Simulation summary

Sc3Ga2Al2N7 (space group R-3m) by PBEsol -> hole conductivity effective mass (directional harmonic mean) 0.564 m_e, G_H 158.7 GPa, Young's modulus E in the Hill approximation 386.1 GPa, C11 458.6 GPa, C12 126.5 GPa